Calculated properties

| formula | space group | functional | result |
|---|---|---|---|
| IrOSc₃ | Cmcm | r²SCAN | ρ_calc 7.07 g cm⁻³; decomposition energy (negative if stable) 40 meV atom⁻¹; cohesive energy per atom 6.19 eV per atom; electronic density of states at the Fermi level N(EF) 0.68 per eV per atom |
| Nb₄Os₄Sb₃Sn | P4̄3m | r²SCAN | ρ_calc 11.24 g cm⁻³; decomposition energy (negative if stable) 15 meV atom⁻¹; cohesive energy per atom 6.08 eV per atom; electronic density of states at the Fermi level N(EF) 0.41 per eV per atom |
| Cu2MgAl3PS5 | R3m | r²SCAN | ρ_calc 3.13 g cm⁻³; decomposition energy (negative if stable) 130 meV atom⁻¹; cohesive energy per atom 4.13 eV per atom; electronic density of states at the Fermi level N(EF) 0.12 per eV per atom |
| InGa3N4 | P-43m | r²SCAN | ρ_calc 6.39 g cm⁻³; decomposition energy (negative if stable) 55 meV atom⁻¹; cohesive energy per atom 4.22 eV per atom |